{"compound": "RuAl", "space_group": "#221", "system": "(111) face, Al atom 2.49 Å below the topmost atom on the Ru-terminated face of a relaxed 15.5 Å thick (1×1) slab, opposite face Al-terminated, cleaved between planes 0.86 Å apart", "method": "DFT-r2SCAN", "remark": "r2SCAN probably overstates the clean faces' magnetism", "outward displacement from the bulk site [Å]": -0.08, "lateral displacement from the bulk site [Å]": 0.00, "Bader charge [e]": 2.07, "shortest Al-Ru distance [Å]": 2.486, "atomic magnetic moment [μB]": 0.02}
{"compound": "Mo", "space_group": "#229", "system": "kink in the step along [1-11] on the (110) surface, for the molybdenum atom having 9 neighbors in a 3.25 Å radius, on the unreconstructed high-index (17 14 -5) face with one kink every 11.7 Å and 9.1 Å wide terraces", "method": "DFT-PBEsol", "outward displacement from the bulk site (normal to the vicinal surface) [Å]": -0.16, "mean change in its bond lengths from the bulk [%]": -1.9, "centre of its occupied d states (relative to the Fermi level) [eV]": -2.33}
{"compound": "Al", "space_group": "#225", "system": "A step (close-packed, with a square microfacet) on the (111) surface, stepped (557) face without reconstruction, monolayer steps, 13.9 Å terrace width, mean of the 9-coordinate Al atoms counting bonds up to 3.41 Å", "method": "DFT-PBEsol", "outward displacement from the bulk site (normal to the vicinal surface) [Å]": 0.01, "mean change in its bond lengths from the bulk [%]": -0.2}
{"compound": "Cu", "space_group": "Fm-3m", "system": "step along [011] on the (100) surface, unreconstructed, one layer high, from the vicinal (7 -1 1) surface with terraces 8.8 Å wide, mean over the Cu atoms with 8 neighbours within 3.03 Å", "method": "DFT-PBEsol", "outward displacement from the bulk site (normal to the vicinal surface) [Å]": -0.04, "mean change in its bond lengths from the bulk [%]": -1.0, "centre of its occupied d states (relative to the Fermi level) [eV]": -2.46}
{"compound": "CoSi₂", "space_group": "#225", "system": "(311) face, fluorite-type structure, 16.0 Å slab, relaxed in the 1×1 cell, cut between atomic planes 0.40 Å apart, with Co outermost on one side and Si on the other, on the side cut with Co outermost, for the Si atom 1.57 Å below the outermost atom", "method": "DFT-r2SCAN", "remark": "may be of another magnetic state; r2SCAN probably overstates the clean faces' magnetism", "outward displacement from the bulk site [Å]": 0.06, "lateral displacement from the bulk site [Å]": 0.05, "Bader charge [e]": 0.42, "shortest Si-Co distance [Å]": 2.287}
{"compound": "NiSi₂", "system": "B step (close-packed, with a triangular microfacet) on the (111) surface, fluorite structure, unreconstructed, terrace ending in a whole Si-Ni-Si layer, one layer high, from the vicinal (553) surface with terraces 14.3 Å wide, lowest-energy edge termination in PBEsol at midway chemical potentials, whose least coordinated atom is Ni with 6 neighbours, stoichiometric, mean over the Ni atoms with 7 neighbours within 2.80 Å", "method": "DFT-PBEsol", "outward displacement from the bulk site (normal to the vicinal surface) [Å]": -0.01, "mean change in its bond lengths from the bulk [%]": -0.5, "centre of its occupied d states (relative to the Fermi level) [eV]": -3.31}
{"compound": "Al₃Sc", "space_group": "#221", "system": "(100) face, L12 structure, 16.3 Å slab, relaxed in the 1×1 cell, cut between atomic planes 2.04 Å apart, with Al and Sc outermost on one side and Al on the other, on the side cut with Al outermost, for the Sc atom 2.09 Å below the outermost atom", "method": "DFT-r2SCAN", "outward displacement from the bulk site [Å]": 0.01, "lateral displacement from the bulk site [Å]": 0.00, "Bader charge [e]": 1.26, "shortest Sc-Al distance [Å]": 2.887}
{"compound": "TiN", "space_group": "#225", "system": "A step (close-packed, with a square microfacet) on the N-ended (111) surface, unreconstructed single-layer step, vicinal (112) surface, terrace width 6.9 Å, second most stable edge termination in PBEsol at mid-range chemical potentials, lowest-coordinated atom Ti (CN 3), deficit of 1.3 N atoms per period relative to bulk and terraces, for the N atom with CN 3 (cutoff 2.53 Å)", "method": "DFT-PBEsol", "outward displacement from the bulk site (normal to the vicinal surface) [Å]": -0.17, "mean change in its bond lengths from the bulk [%]": -9.0}
{"compound": "Ru", "space_group": "#194", "system": "step along [-12-10] (that of faces tilted towards (0001)) on the (10-11) surface, 11-fold coordinated Ru atom (cutoff 3.15 Å) on the unreconstructed (30-34) vicinal surface, monolayer-high steps, 15.6 Å wide terraces with closely spaced top two planes, edge termination second lowest in PBEsol energy, with 7-fold coordinated Ru as its least coordinated atom", "method": "DFT-PBEsol", "outward displacement from the bulk site (normal to the vicinal surface) [Å]": 0.04, "mean change in its bond lengths from the bulk [%]": -0.5, "centre of its occupied d states (relative to the Fermi level) [eV]": -3.13}
{"compound": "Ta", "space_group": "#229", "system": "step along [1-10] on the (110) surface, unreconstructed monatomic step, vicinal (7 7 -2) surface, terrace width 11.5 Å, Ta atom with coordination number 9 (cutoff 3.41 Å)", "method": "DFT-PBEsol", "outward displacement from the bulk site (normal to the vicinal surface) [Å]": -0.14, "mean change in its bond lengths from the bulk [%]": -2.1, "centre of its occupied d states (relative to the Fermi level) [eV]": -1.55}
{"compound": "MoSi₂", "system": "step along [1-10] on the (110) surface, C11b structure, unreconstructed, one layer high, from the vicinal (2 2 -1) surface with terraces 15.6 Å wide, third lowest-energy edge termination in PBEsol at midway chemical potentials, whose least coordinated atom is Mo with 5 neighbours, with 1 fewer Si atom per period than the crystal and its terraces would have, mean over the Mo atoms with 8 neighbours within 3.13 Å", "method": "DFT-PBEsol", "outward displacement from the bulk site (normal to the vicinal surface) [Å]": -0.09, "mean change in its bond lengths from the bulk [%]": -0.9, "centre of its occupied d states (relative to the Fermi level) [eV]": -2.33}